DFT results

We ran DFT-r2SCAN on a TiPt2Zn(211) slab in Fm-3m, no. 225 and found that its workfunction is 4.2 eV.
We ran DFT-r2SCAN on a Fe2Pd(110) slab in I4/mmm, no. 139 and found that its workfunction is 4.5 eV.
When a Mo2TcGe(110) slab in P42/mmc, no. 131 is calculated with DFT-PBEsol, the workfunction is 4.5 eV.
We ran DFT-r2SCAN on a TcAlGe(001) slab in P4/nmm, no. 129 and found that its workfunction is 4.7 eV.
We ran r2SCAN+rVV10 on a ZrTeS(001) slab in P21/m, no. 11 and found that its workfunction is 5.2 eV.
When a La2Pd3Si5(101) slab in Ibam, no. 72 is calculated with DFT-r2SCAN, the workfunction is 3.8 eV.
We ran DFT-r2SCAN on an YRe2AlC(112) slab in Cmcm, no. 63 and found that its workfunction is 4.1 eV.
As measured, NbSi2 (P6222) has a work function of 4.34 eV. When the (11-21) surface of C40 NbSi2 in P6222 is calculated with DFT-r2SCAN, the workfunction is 4.3 eV.
We ran DFT-r2SCAN on a MgMnGe(001) slab in P4/nmm, no. 129 and found that its workfunction is 3.5 eV.
We ran DFT-r2SCAN on the (210) surface of Sc3CdN in Pm-3m and found that its workfunction is 3.0 eV.
We ran DFT-PBEsol on the (10-14) surface of TiVC2 in R-3m and found that its workfunction is 4.2 eV.
When the (110) surface of MoB in I41/amd is calculated with DFT-r2SCAN, the workfunction is 4.7 eV.
We ran r2SCAN+rVV10 on an AcIn3(10-10) slab in P63/mmc, no. 194 and found that its workfunction is 3.0 eV.
When a ScHfCu4(112) slab in P4/mmm, no. 123 is calculated with DFT-PBEsol, the workfunction is 3.3 eV.
When a MnFe3Ga(10-3) slab in P21/m, no. 11 is calculated with DFT-r2SCAN, the workfunction is 4.4 eV.
When an AuSn2(01-11) slab in P-3m1, no. 164 is calculated with r2SCAN+rVV10, the workfunction is 4.4 eV.